DFT results

We ran PBEsol on Mg₂CdO₃ (Immm, orthorhombic) and found that its unit cell dimension a is 3.086 Å, its lattice parameter b is 4.448 Å, its c is 9.378 Å, its calculated density is 5.393 g/cm^3, its ⟨dNN⟩ is 2.115 Å and its average distance from Cd to its 6 nearest neighbors is 2.292 Å. We ran EAM (force field) on the (0001) surface of hcp Ni (P63/mmc) (12.3 Å film) and found that its γ_surf is 1.43 J/m2. Measurements on Ni (Fm-3m) find a mean surface energy of 1.73 J/m². When GeBi2Te4 (R-3m) is calculated with PBEsol (remark: doubtful: it includes the strain energy of another functional's geometry), the formation energy per atom is -0.18 eV per atom. Experiment gives it a formation enthalpy of -114 kJ/mol. We ran HSE06 on a neutral S-on-Al antisite (next to 1 Al and 3 Se) in Al2SeS (P-6m2) (72-atom cell) and found that its calculated maximum bandgap in the neighbourhood of the Fermi energy is 1.304 eV and its calculated energy of the lowest unoccupied state relative to the highest occupied state is 0.289 eV.